When Ni2CuAl4 (R-3m) is calculated with SOGGA (remark: doubtful: it includes the strain energy of another functional's geometry), the energy of formation is -0.21 eV per atom.